First-principles data

According to DFT (r2SCAN), Mg4CdTl3 (P4/mmm, No. 123) has an E_form of -0.04 eV/atom.
According to DFT-PBEsol, TiVC (I-42d, No. 122) has an E_form of -0.60 eV/atom.